DFT results

crystal, space group, case, theory, result
ordered ZnS0.5Se0.25Te0.25, "Pm, No. 6", uniaxial strain ε = +1.6% along [100], DFT-r2SCAN, unit cell dimension a 6.642 angstrom; b 3.974 angstrom; lattice constant c 6.866 angstrom; mass per unit volume 4.877 g/cm³; mean nearest-neighbour distance 2.398 angstrom; minimum first-shell coordination distance d_min of Te 2.581 angstrom
Cd3BAsO3, "P63/mmc, No. 194", fixed Ca3BAsO3 cell, r2SCAN50, calculated minimum vertical band gap 1.672 eV